DFT results

Formula; Case; Method; Vibrational frequency of S in the fixed host (lowest of three modes) [cm⁻¹]; Vibrational frequency of S in the fixed host (middle of three modes) [cm⁻¹]; Vibrational frequency of S in the fixed host (highest of three modes) [cm⁻¹]
S adsorbed on Al/Ir-terminated IrAl(110); 2.0 sulfur atoms per square nanometre, energetically most favourable site; rev-vdW-DF2; 201; 229; 326